crystal  space group  system  method  result  lab value
half-Heusler ZrNiGe  F-43m  +3% biaxial strain in the (001) plane, other dimensions held  GW (G0W0 from HSE06)  calculated smallest direct gap 1.879 eV  -
Ga3BNAs3  Pmm2  -  HISS  calculated smallest direct gap 0.551 eV; hole mass (harmonic mean over directions) 0.193 m_e  -
CdAlAsTe  R3m, #160  -  LDA  calculated smallest direct gap 0.396 eV  -
LiNbO3-type ZnSnO3  -  under uniaxial strain of +4.5% in the [1-100] direction  GLLB-SC  calculated smallest direct gap 2.958 eV  unstrained ZnSnO3 (R3c): band gap = 3.4 eV
Na2TlPSe4  I-42m  -  HSE12s  calculated smallest direct gap 2.827 eV  -
Li2PbGeS3Se  Cm, #8  +2% equibiaxial strain in (010), other strain components zero  r2SCAN  calculated smallest direct gap 2.555 eV  -
ZnIn2S2Se2  P1  at 8 GPa  r²SCAN+SOC  calculated smallest direct gap 1.750 eV  -
AuAlSe2  I-42d, #122  in the AgAlSe2 lattice  evGW@r²SCAN  calculated smallest direct gap 1.198 eV  -